Simulation summary

Crystal, Functional, Remark, Result
gas-phase reaction WOBr2 → WOBr + Br, ωB97M(2)//PBE0-D3(BJ), not checked against measurements; a ground state's spin is unsure, ΔH_298K of reaction 391.6 kJ mol⁻¹
the gas-phase reaction SiH3(NiPr2) → SiH3(NHiPr) + propene, ωB97M(2)//PBE0-D3(BJ), not checked against measurements, ΔH_298K for the reaction 64.3 kJ mol⁻¹